{"compound": "HfN3Ti2", "space_group": "P-3m1", "system": "nitrogen-site fluorine (next to 6 Ti), 1 out of 12", "method": "DFT-PBEsol", "lattice constant a [angstrom]": 3.082, "unit-cell parameter c [angstrom]": 7.445, "mean distance between the dopant and its 6 nearest neighbours [angstrom]": 2.309, "change in average atomic volume [%]": 1.706}
{"compound": "Ga4PAs2Sb", "space_group": "P3m1", "method": "DFT-PBEsol", "lattice constant a [angstrom]": 4.037, "unit-cell parameter c [angstrom]": 13.30}
{"compound": "niobium phosphide", "space_group": "I4_1md", "experiment": "a = 3.34, c = 11.408 Å (β), density = 6.5 g/cm³ (tetragonal, 298 K)", "method": "DFT-PBEsol", "lattice constant a [angstrom]": 3.319, "unit-cell parameter c [angstrom]": 11.28, "ρ [g/cm³]": 6.623, "mean nearest-neighbour distance [angstrom]": 2.517, "average distance from P to its 6 nearest neighbors [angstrom]": 2.521}
{"compound": "Na6OS5", "space_group": "P3", "system": "sodium-site strontium (9-fold site), 1 out of 18", "method": "DFT-PBEsol", "lattice constant a [angstrom]": 7.494, "unit-cell parameter c [angstrom]": 5.298, "mean dopant–nearest-neighbour distance [angstrom]": 2.393, "change in average atomic volume [%]": 0.199}